DFT results

compound & system & method & nearest-neighbor distance averaged over all atoms [Å] & thickness excluding van der Waals radii [Å] & minimum distance d_min from a substitution site to any atom in the rest of the slab [Å] \\
\hline
ZrAu2Al2 & (100) film, about 8 Å thick, with Sn for the outermost Al & DFT-PBEsol & 2.622 & 7.376 & 2.725 \\